Calculated properties

| Formula | System | Functional | Remark | Core-level C 1s binding-energy shift (relative to C bonded to 2 H, C and Ru in gaseous Ru(dmbd)(CO)3, after adding the adsorbate-free surface's work function) [eV] | Initial-state part of the C 1s shift (relative to C bonded to 2 H, C and Ru in gaseous Ru(dmbd)(CO)3, after adding the adsorbate-free surface's work function) [eV] | Final-state (screening) part of the C 1s shift (relative to C bonded to 2 H, C and Ru in gaseous Ru(dmbd)(CO)3, after adding the adsorbate-free surface's work function) [eV] |
|---|---|---|---|---|---|---|
| Pt(111)-(2×2) with 0.25 ML of O in fcc sites | C atom (in C9H9O3Ru; bonded to 2 H, C and Ru; C-C 1.43 Å, C-Ru 2.18 Å) of the adsorbed product of the step Ru(dmbd)(CO)3 → C9H9O3Ru* + H* (Ru(dmbd)(CO)3 dissociates at a C-H bond of one of the diene's methyls; dmbd = 2,3-dimethylbutadiene), areal coverage of 0.94 per square nanometer | r2SCAN ΔSCF on r2SCAN+rVV10 geometries | not checked against measurements; the program warned about the relaxation's electronic state; the product may have lower forms | -0.20 | 1.81 | -2.01 |